DFT results

Crystal; Space group; Case; Method; Result
rhombohedral CuAlF6; R-3; start: r²SCAN; G₀W₀@r2SCAN; "E_g (G0W0/r2SCAN) 4.37 eV; smallest same-spin direct gap from G0W0 on top of r²SCAN 4.43 eV; CBM exchange splitting ΔE_ex (G₀W₀/r²SCAN) 5.99 eV; quasiparticle spin splitting of the VB edge in r²SCAN-based G_0W_0 0.06 eV"
Ni9V2O12; C2/m; start: r²SCAN; G₀W₀@r2SCAN; "E_g (G0W0/r2SCAN) 1.71 eV; CBM exchange splitting ΔE_ex (G₀W₀/r²SCAN) 0.07 eV; quasiparticle spin splitting of the VB edge in r²SCAN-based G_0W_0 0.06 eV"
LiNiVO4; P4122; start: r²SCAN; G₀W₀@r2SCAN; "E_g (G0W0/r2SCAN) 3.29 eV; smallest same-spin direct gap from G0W0 on top of r²SCAN 3.32 eV; CBM exchange splitting ΔE_ex (G₀W₀/r²SCAN) 0.31 eV; quasiparticle spin splitting of the VB edge in r²SCAN-based G_0W_0 0.04 eV"
monoclinic NiAlO(AsO4); C2/c; start: r²SCAN; G₀W₀@r2SCAN; "E_g (G0W0/r2SCAN) 4.98 eV; smallest same-spin direct gap from G0W0 on top of r²SCAN 4.98 eV; CBM exchange splitting ΔE_ex (G₀W₀/r²SCAN) 0.00 eV; quasiparticle spin splitting of the VB edge in r²SCAN-based G_0W_0 0.00 eV"